First-principles data

| Formula | Symmetry | System | Functional | Remark | Result |
|---|---|---|---|---|---|
| atomic Br adsorbed on hydroxylated monoclinic HfO2(-111), with 2.3 terminal OH and 2.3 bridging OH per nm² | - | adsorbate loading of 0.76 per nm² | ωB97M-V//r²SCAN+rVV10 | not checked against measurements | energy of adsorption, negative when adsorption is favorable -0.67 eV; adsorption energy referenced to half a gas-phase Br2 molecule 0.35 eV |
| bare Mo(110) | - | surface Mo atom (bonded to 10 Mo, and to O of the adsorbate; level with the adsorbate-free surface's top heavy atom; one of 2 alike) beside reacted SOCl2 (split into S (on Mo), O (on Mo) and 2 × Cl (on Mo)), coverage 0.89 per nm² | RPBE ΔSCF on r²SCAN+rVV10 geometries | other products may be lower | Mo 3d5/2 binding energy (referenced to the Fermi level, calibrated to one measured line) 227.84 eV; Mo 3d5/2 binding energy shift relative to the substrate peak -0.06 eV |
| diamond-cubic germanium | - | interstitial F (F(i)) diffusion, path: the lowest for long-range travel, charge -1 | HSE06 | the same calculation in r2SCAN missed its lab check | minimum eigenvalue of ΔP_ij = P_ij(saddle) − ⟨P_ij(ground state)⟩, averaged over orientations, P being the elastic dipole tensor (positive for expansion) -5.0 eV; ΔP_2 (ΔP_1 ≤ ΔP_2 ≤ ΔP_3), principal values of the saddle-point elastic dipole minus the orientation-averaged ground-state dipole, positive = expansive 4.3 eV; highest principal value of the activation elastic dipole tensor (saddle point minus orientation-averaged ground state, positive for expansion) 4.3 eV |
| GaN/Si3N4 heterostructure formed on the polar surfaces of GaN | - | Ga atom (bonded to 3 N at 1.98 to 2.01 Å and 1 Si at 2.52 Å; 0.0 Å from the defect's centre; 0.5 Å into the GaN from the interface at the Ga face (0001) of GaN) at a Ga dangling bond (backed by three N) (charge -1; 0.5 Å into the GaN from the interface at the Ga face (0001) of GaN) in a stack | r²SCAN ΔSCF on HSE06 geometries | atoms' shifts narrowly missed their lab check; one small model of the interface; the defect has rebonded away from its first site | Ga 2p core-level shift relative to the same atom in the defect-free structure -0.46 eV |
| defective monoclinic Hf0.75Zr0.25O2 (P21/c) containing non-charge-compensated O vacancies, 3.12% of O sites | - | zero pressure, one Hf24Zr8O62 SQS | r²SCAN+rVV10 | - | mass per unit volume 9.091 g/cm^3; effective polar vibrational mode frequency 351 cm^-1 |
| ordered Hf0.5Zr0.5O2 | Pc, no. 7 | N interstitial defect (N(i)), polar orthorhombic phase, Hf and Zr in alternate (001) planes, charge 0, spin 1/2, about C1 symmetry, nucleus: Zr with 7 O at 2.02 to 2.25 Å and 1 N at 2.89 Å, 2.89 Å from the atom with the most spin | HSE06 | - | C_Q(⁹¹Zr) -26.0 MHz; electric field gradient asymmetry parameter 0.78; local spin population from Voronoi analysis 0.008 electrons; PAW-sphere s spin population of the atom 0.002 electrons; N_p↑ − N_p↓ in the atom's PAW sphere 0.001 electrons; N_d↑ − N_d↓ in the atom's PAW sphere 0.006 electrons |
| (100) silicon with a 2×1 dimer reconstruction and every dimer atom singly F-terminated | - | etch step (*Si)2(*SiF)Si• + FNO(g) → (*Si)2(*SiF)SiF + NO(g) (the dangling bond taking F from FNO), 1.18 nm² slab model | r²SCAN+rVV10 | not checked against measurements; other bonds change too | ΔE (separated reactants → separated products) -2.79 eV; reaction energy from separated reactants to adsorbed products -3.92 eV; E_des of the gaseous product 1.13 eV |
| the hcp Ru(0001) / C49 HfSi2(001) junction | - | listed from the bottom up, matched at 17:4 surface cells, strained by up to 1.8%, each crystal's close-packed rows turned from the last one's by 11° | r2SCAN | an idealized interface | electrons lost per unit area by the lower Ru (Bader analysis, negative if gained) -4.1 e/nm²; net Bader charge per unit area of the upper HfSi2 4.1 e/nm² |
| anatase TiO2 supercell of 8 formula units with 2 V substituting for Ti and 2 N for O | - | lowest in energy of the arrangements tried, cell shape and volume relaxed, space group P21, parent anatase cell axes with a ≤ b | PBEsol on r²SCAN+rVV10 geometries | not checked against measurements | site-averaged aa component of the O Born effective charge tensor -3.06 e; mean Born effective charge Z*_bb of O -3.06 e; mean Born effective charge Z*_cc of O -2.95 e; site-averaged aa component of the N Born effective charge tensor -2.77 e; mean Born effective charge Z*_bb of N -2.77 e; mean Born effective charge Z*_cc of N -1.96 e |
| second transition state in the aqueous cleavage of the Si-O bond of Si(OH)2-O in the ring Si(OH)2O(Si(OH)2O) (a cluster model of strained SiO2) by acid hydrolysis with H3O⁺ | - | 3 further explicit waters, etchant at 1 mol/L, associative path; at this point: Si-O breaks and 2 H transfers | ωB97M-V/SMD//B3LYP-D4 | the vibrations don't confirm a saddle | WBI of the Si–O bond to the leaving group 0.47; IAO-derived charge of the silicon center 1.89 e; IAO atomic charge on the departing O atom -0.98 e |
| hafnium indium carbide MAX phase | - | structure optimized with r2SCAN | PBEsol + Boltzmann transport with a constant mean free path | the same calculation in r2SCAN missed its lab check; the mean Hall coefficient's sign depends on the scattering that is assumed; so anisotropic that a polycrystal's value can lie far from the mean | ordinary Hall coefficient for B ∥ a and ω_cτ ≪ 1 at 295 K (R_H < 0 for electrons) 0.660 ×10⁻¹⁰ m³/C; ordinary Hall resistivity per unit field ρ_H/B at 295 K for weak B along c (negative for electron-like conduction) 3.81 ×10⁻¹⁰ m³/C; low-field ordinary Hall constant at 295 K, averaged over field directions (positive if hole-like) 1.71 ×10⁻¹⁰ m³/C |
| clean rutile TiO2(110) surface | - | reaction Ti* + 2 Ga(CH3)3(g) → [2 Ga in Ti's place, with 2 CH3 adsorbed]* + Ti(CH3)4(g) at a top Ti atom (originally bonded to 5 O), A = 1.15 nm² per surface cell | rev-vdW-DF2//r²SCAN+rVV10 | not checked against measurements; a state may be metastable; sensitive to the slab's thickness; the new atom lies far from the old one's site | reaction energy of the conversion 2.05 eV |